We ran LDA (VWN) on Mn3Si (Fm-3m) and found that its net moment is 0.00 μB/atom.